{"formula": "Cu2PSe3", "sg": "Imm2", "xc": "r2SCAN", "calculated Eg [eV]": 0.00}
{"formula": "BaNiO2", "sg": "No. 63", "case": "(010) surface plane, spin-restricted", "xc": "r2SCAN", "valence band maximum below the vacuum level [eV]": 1.42}
{"formula": "Rb2BaNb2O7", "sg": "No. 139", "xc": "r2SCAN+rVV10", "calculated Eg [eV]": 1.93}
{"formula": "LaNbO4", "sg": "Cmc21", "xc": "r2SCAN", "net magnetization [Bohr magnetons per atom]": 0.00}
{"formula": "Ti4GeC3 MAX phase", "xc": "r2SCAN", "G [GPa]": 152, "modulus of elasticity [GPa]": 364}
{"formula": "SmTh3N4", "sg": "No. 166", "xc": "r2SCAN", "remark": "4f moments left out", "net magnetization [Bohr magnetons per atom]": 0.00}
{"formula": "rutile germanium oxide", "sg": "No. 136", "xc": "r2SCAN", "ρ_calc [g/cm^3]": 6.19, "signed distance to the hull of all other phases (positive above) [meV/atom]": -471, "E_coh [eV atom⁻¹]": 4.97, "lab value": "density = 6.279 g/cm³ (rutile structure, 298 K), cohesive energy = 340.9 kcal/mol, or 4.928 eV per atom (rutile)"}
{"formula": "AcH2I", "sg": "P-3m1", "case": "H vacancy", "xc": "the study of a defect (r2SCAN+rVV10, against HSE06's band edges)", "defect formation energy at mid-gap under the most favorable growth conditions [eV]": -0.06}